SOGGA run on SrLaPt2Ga2 (space group #164) finished: atomic volume = 22 A^3/atom
PBEsol run on BaSr4 (space group R-3m) finished: ρλ figure of merit for c-axis transport = 34.56 10⁻¹⁶ Ω m²
vdW-DF3-opt1 run on MgPt2Sn (space group #139) finished: electronic DOS in a window of about ±0.2 eV centered on the Fermi energy = 0.390 states/eV per atom, average electron speed at the Fermi level = 8.915 10⁵ m/s
PET-OMat-S (machine-learned potential) run on Be2Si2PAs3 (space group #5) finished: atomic volume = 19 A^3/atom
PBEsol run on Y2Mn2FeCoGe4 (space group #21) (remark: without LO-TO splitting) finished: highest Γ-point phonon frequency = 309 cm⁻¹
MACE-MPA-0 (machine-learned potential) run on Ca2Al3 (space group #71) (remark: without LO-TO splitting) finished: highest Γ-point phonon frequency = 291 cm⁻¹
PBEsol run on NaGaH4 (space group Cmcm) finished: formation energy = -0.1 eV/atom
MS-B86bl run on SrAg5 (space group F-43m) finished: formation energy = -0.1 eV/atom